{"compound": "monoclinic vanadium tungsten oxide V2WO8", "space_group": "P2, no. 3", "method": "DFT-LDA", "electron effective mass [m_e]": 0.64}
{"compound": "monoclinic yttrium cadmium zirconium oxide Y2CdZrO6", "space_group": "P21/c, no. 14", "method": "DFT (PBE)", "electron effective mass [m_e]": 0.51}
{"compound": "Sb2Se3", "space_group": "Pnma", "method": "rSCAN", "remark": "doubtful: the k-points may have missed a band edge, or a crossing of bands", "electron effective mass [m_e]": 0.54, "experiment": "electron mass = 2.2 m_e"}
{"compound": "Mg2TiSnO6", "space_group": "R3", "method": "mBJ", "remark": "doubtful", "electron effective mass [m_e]": 2.36}
{"compound": "trigonal AlB5P5N", "space_group": "P31m, no. 157", "method": "DFT (PBE)", "electron effective mass [m_e]": 0.34}
{"compound": "orthorhombic ordered AlAs0.5Sb0.5", "space_group": "Pmn21, no. 31", "method": "PBE+D4", "electron effective mass [m_e]": 0.36}
{"compound": "P-AuBr", "system": "2D sheet, 4 ML", "method": "DFT-LDA", "electron effective mass [m_e]": 0.67}
{"compound": "W2SSe3", "space_group": "C2/m", "method": "DFT-LDA", "remark": "doubtful", "electron effective mass [m_e]": 0.49}
{"compound": "ordered Sb2Te1.75S1.25", "system": "2D sheet", "method": "DFT (PBE)", "electron effective mass [m_e]": 0.14}
{"compound": "ZrSnSi2O8", "space_group": "P1", "method": "DFT (PBEsol)", "electron effective mass [m_e]": 1.42}
{"compound": "monoclinic scandium aluminum indium nitride ScAl4InN6", "space_group": "Cm, no. 8", "method": "DFT (PBE)", "electron effective mass [m_e]": 0.72}
{"compound": "La4SO3Te2", "space_group": "C222", "method": "DFT (PBEsol)", "remark": "doubtful", "electron effective mass [m_e]": 0.54}
{"compound": "rhombohedral sodium yttrium sulfide NaYS2", "space_group": "R-3m, no. 166", "method": "DFT-LDA", "remark": "doubtful", "electron effective mass [m_e]": 0.50}
{"compound": "CdI2-type GeI2", "space_group": "P-3m1, no. 164", "system": "2D sheet, number of layers: 1", "method": "DFT (PBE)", "electron effective mass [m_e]": 0.23}
{"compound": "tetragonal ordered BaZr0.5Hf0.25Ti0.25O3", "space_group": "I4mm, no. 107", "method": "r2SCAN meta-GGA", "electron effective mass [m_e]": 0.72}
{"compound": "orthorhombic ordered Al0.75In0.25As0.5Sb0.5", "space_group": "Fmm2, no. 42", "method": "DFT (PBEsol)", "electron effective mass [m_e]": 0.08}
{"compound": "r-BN", "space_group": "R3m, no. 160", "system": "2D sheet, 4 ML", "method": "DFT-LDA", "electron effective mass [m_e]": 0.50}
{"compound": "monoclinic tantalum niobium vanadium oxide Ta2NbVO10", "space_group": "Pm, no. 6", "method": "DFT (PBE)", "electron effective mass [m_e]": 1.70}
{"compound": "monoclinic In2GeSiO7", "space_group": "Cm, no. 8", "method": "DFT (PBEsol)", "electron effective mass [m_e]": 0.29}
{"compound": "hexagonal tungsten sulfide WS2", "space_group": "P63/mmc, no. 194", "system": "2D sheet, number of layers: 1", "method": "DFT (PBE)", "electron effective mass [m_e]": 0.32}
{"compound": "monoclinic ordered Mg0.5Cd0.5ZnSiO4", "space_group": "C2/m, no. 12", "method": "DFT (PBEsol)", "electron effective mass [m_e]": 0.31}
{"compound": "orthorhombic GaTeCl", "space_group": "Pnnm, no. 58", "method": "PBE+D3(BJ)", "remark": "doubtful", "electron effective mass [m_e]": 0.26}
{"compound": "trigonal TiSnSi2O8", "space_group": "P3m1, no. 156", "method": "DFT (PBE)", "electron effective mass [m_e]": 0.94}
{"compound": "tetragonal ordered Ba0.5Ca0.5Hf0.5Zr0.5O3", "space_group": "I-4, no. 82", "method": "DFT-LDA", "electron effective mass [m_e]": 0.86}
{"compound": "β-GaSe", "space_group": "P63/mmc", "system": "sheet, 3 layers", "method": "PBE+D3(BJ)", "electron effective mass [m_e]": 0.13}
{"compound": "rhombohedral BiSbSeTe2", "space_group": "R3m, no. 160", "system": "2D sheet, 2 ML", "method": "PBE+D3(BJ)", "electron effective mass [m_e]": 0.10}
{"compound": "indium selenide InSe", "system": "2D sheet", "method": "DFT (PBEsol)", "electron effective mass [m_e]": 0.17}
{"compound": "tetragonal ordered Zn0.25Cd0.75Se", "space_group": "I-42m, no. 121", "system": "2D sheet, 3 ML", "method": "DFT-LDA", "electron effective mass [m_e]": 0.18}
{"compound": "cubic ordered Cs0.25Rb0.75Cl", "space_group": "Im-3m, no. 229", "method": "vdW-DF-cx", "electron effective mass [m_e]": 0.38}
{"compound": "monoclinic ordered Cs0.75Rb0.25O", "space_group": "C2, no. 5", "method": "RPBE", "electron effective mass [m_e]": 0.71}
{"compound": "monoclinic ordered Cd0.5Mg0.125Zn0.375Se0.375Te0.625", "space_group": "Pm, no. 6", "method": "PW91", "electron effective mass [m_e]": 0.08}
{"compound": "tetragonal CsPbICl2", "space_group": "P4/mmm, no. 123", "method": "r2SCAN meta-GGA", "electron effective mass [m_e]": 0.20}